Computed values

formula; symmetry; case; theory; remark; result; experimental value
inverse Heusler Fe2CoSi; -; -0.75% equibiaxial strain in (001); DFT-PBEsol; without LO-TO splitting; highest optical phonon frequency at Γ 345 cm-1; -
orthorhombic Rb4I3BrF4; Amm2, no. 38; +1.5% [001] uniaxial strain; MACE-MPA-0+D3(BJ) (machine-learned potential); -; mean atomic volume 29.3 Å3/atom; -
Sn6STe5; P-3m1; on the lattice of Pb6STe5; MACE-MPA-0 (machine-learned potential); -; lowest zone-center optical phonon frequency (negative if imaginary) -83.86 cm-1; -
trigonal MgCdZn4Te6; P3m1, no. 156; -; SevenNet-0 (machine-learned potential); -; "single-crystal elastic constant C44 11.62 GPa; Poisson's ratio (Voigt–Reuss–Hill average) 0.346; longitudinal acoustic velocity (polycrystalline average) 3.382 km s⁻¹; transverse sound velocity v_t of the polycrystalline aggregate 1.639 km s⁻¹; Debye characteristic temperature from elastic data 173.8 K"; -
orthorhombic CaIrAu; Imma, no. 74; -; vdW-DF-cx; -; computed energy band gap 0.00 eV; -
CrB-type NbB; -; -; WC; -; "electronic DOS in a window of about ±0.2 eV centered on the Fermi energy 0.245 states/eV per atom; average Fermi velocity 5.846 10⁵ m/s"; -
RbCrSe2; I-4m2; -; PBEsol+SOC; -; "electronic DOS in a window of about ±0.2 eV centered on the Fermi energy 0.488 states/eV per atom; largest local spin magnetic moment μ_spin 2.927 μB; max. abs. orbital moment on a single atom 0.004 μB"; -
orthorhombic Ga2In2As3Sb; Fmm2, no. 42; -; DFT-PBEsol; -; ΔH_f -0.18 eV/atom; -
tetragonal Ga4GeSb2Se; I-42m, no. 121; -; SevenNet-0 (machine-learned potential); -; "single-crystal elastic constant C44 16.51 GPa; Poisson's ratio (Voigt–Reuss–Hill average) 0.323; longitudinal acoustic velocity (polycrystalline average) 3.318 km s⁻¹; transverse sound velocity v_t of the polycrystalline aggregate 1.697 km s⁻¹; Debye characteristic temperature from elastic data 187.9 K"; -
orthorhombic Ba4SrAu2S4O4; Immm, no. 71; -; DFT (r2SCAN); doubtful: the cell and its end members may not have kept one structure; formation energy referenced to the I4/mmm phases of Ba4SrAu2O8 and Ba4SrAu2S8 121.5 meV atom⁻¹; -
rhombohedral As2SSe2; R-3m, no. 166; -1.5% equibiaxial strain in (0001); SevenNet-l3i5+D3(BJ) (machine-learned potential); -; mean atomic volume 20.4 Å3/atom; -
rhombohedral Cd4HgSe5; R3m, no. 160; -; DFT (r2SCAN); -; harmonic average of the effective mass of holes over crystal directions 0.166 m_e; -
FeCo2Ga; Fm-3m; +2.4% biaxial strain in the (001) plane; HSE03; -; "electronic DOS in a window of about ±0.2 eV centered on the Fermi energy 0.686 states/eV per atom; degree of spin polarisation around E_F -63.62 %; largest local spin magnetic moment μ_spin 3.260 μB; strain-induced change in total energy 4.592 meV atom⁻¹; average in-plane stress (σ_xx + σ_yy)/2 (tensile > 0) 4.074 GPa"; -
cubic CaSiO3 perovskite; -; +3% equibiaxial strain in (110); hybrid DFT (HSE06); -; computed energy band gap 5.01 eV; -
Pb5Si3; Amm2; -; r²SCAN+SOC; -; mean atomic volume 32.2 Å3/atom; -
tetragonal CdAs2; I4_122, no. 98; -0.75% [110] uniaxial strain; hybrid DFT (HSE06); -; computed energy band gap 0.88 eV; unstrained CdAs2 (I4122): band gap = 1.0 eV (approximate value, crystalline)